2H-CuAlO2 (space group P6_3/mmc), H_i center | HSE06 hybrid DFT | transition level ε(+1/0) measured from the VBM: 0.76 eV | donor ionization energy (+1/0): 2.73 eV | acceptor ionization energy (0/-1): 2.27 eV | transition level ε(0/-1) measured down from the CBM: 1.23 eV
Ru3Al2Si3 (space group P-1), B_Si center, atomic position 2i: 0.27, 0.03, 0.52 | r2SCAN with HSE06 band edges | acceptor ionization energy (0/-1): 0.00 eV | transition level ε(0/-1) measured down from the CBM: 0.60 eV
Na3AsS3 (space group P213), interstitial As | r2SCAN with HSE06 band edges | transition level ε(+1/0) measured from the VBM: 1.60 eV | donor ionization energy (+1/0): 1.83 eV | acceptor ionization energy (0/-1): 2.36 eV | transition level ε(0/-1) measured down from the CBM: 1.07 eV
pyrite-type RuS2 (space group Pa-3), S vacancy | HSE06 hybrid DFT | transition level ε(+2/+1) measured from the VBM: 0.46 eV | transition level ε(+2/+1) measured down from the CBM: 1.27 eV | transition level ε(+1/0) measured from the VBM: 0.64 eV | donor ionization energy (+1/0): 1.10 eV
BeCN2 (space group I-4m2), Li on Be's site | r2SCAN with HSE06 band edges (remark: further charges may be stable) | acceptor ionization energy (0/-1): 0.99 eV | transition level ε(0/-1) measured down from the CBM: 4.01 eV
Pb3GeO5 (space group P21), Cl on O's site, site 2a at 0.12 0.69 0.89 | HSE06 hybrid DFT | transition level ε(+1/0) measured from the VBM: 3.27 eV | donor ionization energy (+1/0): 0.03 eV
zircon-type LuVO4 (space group I4_1/amd), Mg_Lu center | HSE06 hybrid DFT (remark: further charges may be stable) | transition level ε(+1/0) measured from the VBM: 0.34 eV | donor ionization energy (+1/0): 4.14 eV | acceptor ionization energy (0/-1): 0.73 eV | transition level ε(0/-1) measured down from the CBM: 3.75 eV
SrAu2SnSe4 (space group I222), Li_Sr center | r2SCAN+rVV10 with HSE06 band edges | acceptor ionization energy (0/-1): 0.04 eV | transition level ε(0/-1) measured down from the CBM: 1.27 eV